Simulation summary

SrTiO3 [Pm-3m], cubic perovskite structure, in shear on (110) along [001], other stresses relaxed by DFT (r2SCAN) (remark: in r2SCAN the structure is unstable, or nearly so, even before it's strained) → distance between the Sr-O neighbours that the load stretches most (at 0% shear strain) 2.762 Å, distance between the Sr-O neighbours that the load stretches most (at 1.4% shear strain) 2.763 Å, distance between the Sr-O neighbours that the load stretches most (at 3.5% shear strain) 2.765 Å, distance between the Sr-O neighbours that the load stretches most (at 7% shear strain) 2.774 Å, distance between the Sr-O neighbours that the load stretches most (at 10.5% shear strain) 2.789 Å, distance between the Sr-O neighbours that the load stretches most (at 14% shear strain) 2.811 Å